ferroelectric LiTaO3 [R3c], Cu on Ta's site by HSE06 (remark: less sure for a partly filled d or f shell; the host's gap is unsure; this method missed its lab check) → transition level above valence band (+3/+2) 1.02 eV, transition level below conduction band (+3/+2) 4.41 eV, transition level above valence band (+2/-2) 1.60 eV, transition level below conduction band (+2/-2) 3.83 eV, transition level above valence band (-2/-3) 2.23 eV, transition level below conduction band (-2/-3) 3.20 eV
In on S's site in free-standing monolayer 1T-SnS2 by HSE06 (remark: the same atoms are lower as another defect; such values missed their lab check) → transition level above valence band (+1/0) 1.81 eV, transition level below conduction band (+1/0) 0.71 eV, transition level relative to the vacuum level (+1/0) -5.63 eV, transition level above valence band (0/-1) 2.18 eV, transition level below conduction band (0/-1) 0.35 eV, transition level relative to the vacuum level (0/-1) -5.26 eV
WO3 (tungsten oxide) [P21/c], Ir_W center by HSE06 (remark: spin-orbit coupling matters here, and is left out; less sure for a partly filled d or f shell; a charge may not be stable; the host's gap is unsure) → transition level above valence band (+3/+2) 0.15 eV, transition level below conduction band (+3/+2) 3.01 eV, transition level above valence band (+2/+1) 0.83 eV, transition level below conduction band (+2/+1) 2.33 eV, transition level above valence band (+1/0) 0.87 eV, transition level below conduction band (+1/0) 2.30 eV
InGaZnO4 (indium gallium zinc oxide) [P2/m], W_In–O_i center, cation-ordered structure, In site coordinated by 6 O, average distance 2.19 Å, total magnetic moment 0 μB for q = +3 and 1 μB for q = +2, metastable configuration for q = +2 by HISS (remark: one charge is never the lowest (negative U); this method missed its lab check) → transition level above valence band (+3/+2) 2.52 eV, transition level below conduction band (+3/+2) 1.52 eV
Al7BN8 [Cm], Gd_Al center, atomically ordered alloy, substitution at the 4b Wyckoff site, 4 neighbouring N atoms, average site–N distance 1.90 Å by HSE06 (remark: the carriers may be the host's own; the host's gap may be too narrow; 4f levels left out) → transition level above valence band (+2/0) 0.80 eV, transition level below conduction band (+2/0) 4.25 eV, transition level above valence band (0/-1) 4.24 eV, transition level below conduction band (0/-1) 0.81 eV
m-HfO2, Lu_Hf–Vac_O center, O site with 3 Hf ligands, mean bond length 2.08 Å, net spin moment 0 μB when the charge is -1 and 1 μB when it is -2 by HISS (remark: the pair isn't bound at some charges; this method missed its lab check) → transition level above valence band (-1/-2) 6.36 eV, transition level below conduction band (-1/-2) 0.22 eV
MgZnO2 (magnesium zinc oxide) [Pmc21], In_Mg center, alloy with ordered site occupancies by DD-RSH-CAM (remark: a lower state may be missing; the host's gap may be too wide; this method missed its lab check) → transition level above valence band (+1/0) 5.33 eV, transition level below conduction band (+1/0) 0.40 eV
zinc-blende GaAs [F-43m], As on Ga's site next to Be on Ga's site, in its lowest form at each charge by DD-r2SCAN → transition level above valence band (+1/0) 0.65 eV, pressure coefficient of the transition level's height above the valence band (+1/0) 15 meV/GPa, pressure coefficient of the transition level's depth below the conduction band (+1/0) 99 meV/GPa
wurtzite AlN [P63mc], Y on Al's site next to Zn on Al's site, in its lowest form at each charge by DD-r2SCAN (remark: its two charges lie on unlike sites or axes; not checked against measurements) → transition level above valence band (0/-1) 1.58 eV, pressure coefficient of the transition level's height above the valence band (0/-1) 6 meV/GPa, pressure coefficient of the transition level's depth below the conduction band (0/-1) 38 meV/GPa
Zn4SeS3 [P-43m], Si_i center, alloy with ordered site occupancies by HSE06 (remark: a lower state may be missing; a charge may not be stable; the host's gap may be too narrow; the guest may have taken a host atom's site; this method missed its lab check) → transition level above valence band (-1/-2) 2.86 eV, transition level below conduction band (-1/-2) 0.18 eV
4H-SiC, Al_C center, at the k site of C, total magnetic moment 1 μ_B for q = +4 and 2 μ_B for q = +3 by HISS (remark: it has rearranged away from the named sites; the spin is unsure; an unsure charge correction; this method missed its lab check) → transition level above valence band (+4/+3) 0.69 eV, transition level below conduction band (+4/+3) 2.99 eV
extra W atom in organosilicate glass (SiCOH) with one methyl group to three Si, ensemble mean over amorphous models, lowest-energy site in each by DD-PBE0 on r2SCAN geometries (remark: not checked against measurements; the glass is a bond-switching model; this method may prefer other sites) → transition level above valence band (+2/+1) 4.20 eV, transition level above valence band (+1/0) 5.18 eV
α-aluminium trifluoride [R3̄c], Bi replacing Al by DD-RSH-CAM (remark: spin-orbit coupling matters here, and is left out; the carriers may be the host's own; a charge may not be stable; the host's gap may be too wide) → transition level above valence band (+2/+1) 5.07 eV, transition level below conduction band (+2/+1) 10.46 eV
an extra Ir atom in amorphous La2O3, mean over cells' lowest sites by r²SCAN (remark: not checked against measurements; a learned potential made the glass; charge or spin leaves the guest in some cells; an electronic state is unsure) → transition level above valence band (0/-1) 2.56 eV
α-quartz SiO2, Zr_Si–Vac_Si center, overall spin moment 0 μB when the defect charge is -2, 1 μB when it is -3, metastable arrangement when it is -2 by HISS (remark: it has rearranged away from the named sites; the same atoms are lower as another defect; one charge is never the lowest (negative U); an unsure charge correction; this method missed its lab check) → transition level above valence band (-2/-3) 5.49 eV, transition level below conduction band (-2/-3) 3.48 eV
rhombohedral BaTiO3, Ru_Ti center by DD-RSH-CAM (remark: less sure for a partly filled d or f shell) → transition level above valence band (+1/0) 2.48 eV, transition level below conduction band (+1/0) 2.71 eV, transition level above valence band (0/-1) 2.92 eV, transition level below conduction band (0/-1) 2.27 eV, transition level above valence band (-1/-2) 3.36 eV, transition level below conduction band (-1/-2) 1.83 eV
rhombohedral Bi2Se3 [R-3m], Na_Bi center by HSE06 (remark: spin-orbit coupling matters here, and is left out; a charge may not be stable; this method missed its lab check) → transition level above valence band (+2/-2) 0.03 eV, transition level below conduction band (+2/-2) 0.81 eV
Ga3AlP4 [P-43m], Sb on Ga's site, an ordered alloy by DD-RSH-CAM → transition level above valence band (+2/+1) 1.23 eV, transition level below conduction band (+2/+1) 1.15 eV, transition level above valence band (+1/0) 1.57 eV, transition level below conduction band (+1/0) 0.80 eV
MgZn3Se4 (magnesium zinc selenide) [P-43m], Cr_Zn center, alloy with ordered site occupancies by r2SCAN with HSE06 band edges (remark: less sure for a partly filled d or f shell; the host's gap may be too narrow; this method missed its lab check) → transition level above valence band (+1/0) 0.92 eV, transition level below conduction band (+1/0) 1.72 eV, transition level above valence band (0/-1) 2.21 eV, transition level below conduction band (0/-1) 0.43 eV
HfZrO4 (hafnium zirconium oxide) [P21], Pd_i center, alloy with ordered site occupancies by DD-RSH-CAM (remark: a lower state may be missing; less sure for a partly filled d or f shell; a charge may not be stable; the guest may have taken a host atom's site; this method missed its lab check) → transition level above valence band (-2/-3) 5.84 eV, transition level below conduction band (-2/-3) 0.88 eV
zinc-blende ZnSe [F-43m], Ti on Zn's site, net spin 0 μB at charge +2 and 1 μB at charge +1 by HISS (remark: this method missed its lab check) → transition level above valence band (+2/+1) 0.07 eV, transition level below conduction band (+2/+1) 2.79 eV
monoclinic As2Se3, Re_As center, Wyckoff position 4e, coordinated by 3 Se at 2.43 Å on average by r2SCAN+rVV10 with HSE06 band edges (remark: a lower state may be missing; spin-orbit coupling matters here, and is left out; less sure for a partly filled d or f shell; a charge may not be stable) → transition level above valence band (+2/+1) 0.30 eV, transition level below conduction band (+2/+1) 1.70 eV, transition level above valence band (-1/-2) 1.92 eV, transition level below conduction band (-1/-2) 0.08 eV
YAl3N4 (yttrium aluminum nitride) [Cm], Au_Al center, ordered compound, not a random alloy, Wyckoff site 2a, 4 × N at d_avg = 1.96 Å by DD-RSH-CAM (remark: spin-orbit coupling matters here, and is left out; less sure for a partly filled d or f shell; the carriers may be the host's own; a charge may not be stable) → transition level above valence band (+4/+3) 0.75 eV, transition level below conduction band (+4/+3) 3.51 eV
beta-Si3N4, B_Si–C_N center, N site with 3 Si ligands, mean bond length 1.73 Å, net spin moment 1 μB when the charge is +1 and 0 μB when it is 0 by r²SCAN (remark: this method missed its lab check) → transition level above valence band (+1/0) 0.59 eV, transition level below conduction band (+1/0) 4.40 eV